Crystal  Functional  Remark  Reaction threshold energy from thermochemistry at 0 K [eV]
gas-phase dissociative electron attachment e⁻ + MoCp2Me → MoCp2 + CH3⁻  ωB97M-V//ωB97X-D3(BJ)  not checked against measurements  1.74
dissociative electron attachment to gas-phase GaHCl yielding GaH⁻ + Cl  PBE0-D3(BJ)//ωB97X-D3(BJ)  not checked against measurements  2.81
gas-phase dissociative ionization e⁻ + Ru(EtCp)Et(CO)2 → Ru(EtCp)(CO)2⁺ (rearranged) + C2H5 + 2 e⁻  ωB97M-V//ωB97X-D3(BJ)  not checked against measurements  8.73
dissociative electron attachment to gas-phase IrOCl2 yielding IrCl2⁻ + O  CCSD(T)//ωB97X-D3(BJ)  not checked against measurements; some of this molecule's thresholds have a large triples correction  1.23
Ge⁺ production in the gas phase through e⁻ + GeF → Ge⁺ + F + 2e⁻  r2SCAN-D4//ωB97X-D3(BJ)  not checked against measurements  13.28
gas-phase dissociative electron attachment e⁻ + Hf(NMe2)(OH)3 → Hf(OH)3⁻ + NMe2  PBE0-D3(BJ)//ωB97X-D3(BJ)  not checked against measurements  3.39
the gas-phase ion-pair formation e⁻ + BEt2Cl → BEtCl⁺ + C2H5⁻ + e⁻  PBE0-D3(BJ)//ωB97X-D3(BJ)  not checked against measurements  11.21
gas-phase dissociative ionization e⁻ + ZrCpCl → ZrCl + Cp⁺ + 2 e⁻  B2GP-PLYP-D3(BJ)//ωB97X-D3(BJ)  not checked against measurements; a ground state's spin is unsure  13.40
gas-phase dissociative electron attachment e⁻ + Si(SiMe3)F2 → Si(SiMe3)F + F⁻  r2SCAN-D4//ωB97X-D3(BJ)  not checked against measurements  2.57
the gas-phase dissociative electron attachment e⁻ + HfCp(NMe2) → HfCp + NMe2⁻  ωB97M-V//ωB97X-D3(BJ)  not checked against measurements; spin-contaminated  3.39
gas-phase dissociative electron attachment e⁻ + Si(nPr)Cl2 → SiCl2 + nPr⁻  CCSD(T)//ωB97X-D3(BJ)  not checked against measurements  1.93
gas-phase DEA reaction SnBr2I + e⁻ → SnBr2 + I⁻  PBE0-D3(BJ)//ωB97X-D3(BJ)  not checked against measurements  -1.97